Calculated properties

monoclinic SnCd$_3$Sc$_2$O$_8$ in Cm, #8, +1% [001] uniaxial strain by DFT (r2SCAN) => CBM effective mass 0.33 m_0
orthorhombic TiHfSi$_2$ in Cmmm, #65 by DFT (PBE) => ΔE$_f$ -0.46 eV per atom